## LiPdSn2 (space group Fm-3m)
DFT (PBEsol) results
energy of formation: -0.4 eV per atom

## K4PbCS (space group #160)
HSE06@PBE results
computed band gap: 1.8 eV

## CuPt-ordered InGaP2 (space group #160), (0001) in-plane biaxial strain of -0.75%
mBJ results
computed smallest direct gap: 1.550 eV
experimental value: unstrained InGaP2 (R3m): band gap 1.8 eV (spontaneously ordered sample, approximate value)

## In2CO (space group #166)
MACE-MPA-0 (machine-learned potential) results
remark: without LO-TO splitting
top optical phonon: 399 cm⁻¹

## Zn4S3O (space group P3m1), +1% biaxial strain in the (0001) plane
HSE06 hybrid DFT results
computed band gap: 2.1 eV

## Mo6FeSe8 (space group #148)
DFT (PBEsol) results
density: 7.354 g/cm³
mean distance to the nearest neighbour: 2.494 Å
lattice constant a: 9.471 Å
lattice constant c: 11.02 Å
mean distance from the Fe site to its 2 nearest neighbours: 2.376 Å

## GaAlNAs (space group #156), (0001) in-plane biaxial strain of +2%
revPBE results
density of states within about 0.2 eV of the Fermi level: 0.134 states/eV per atom
energy relative to the unstrained cell: 6.498 meV/atom
mean in-plane stress, positive in tension: 2.868 GPa

## Hf2ZrTiO8 (space group I-4)
DFT (PBEsol) results
hole mass (harmonic mean over directions): 1.583 m_e